First-principles data

compound & symmetry & case & method & result \\
\hline
Sc2AsPO8 & Amm2 & - & HSE06+BSE & binding energy of the lowest direct exciton 0.856 eV; refractive index at 589 nm with excitons 1.927 \\
MgBaS2 & - & (001) slab, slab thickness of about 9 Å, indexed in the ordered cell, Ba atoms nearest the surface replaced with Ca & HSE06+BSE & binding energy of the lowest direct exciton 0.819 eV; energy of the lowest bright exciton 2.387 eV \\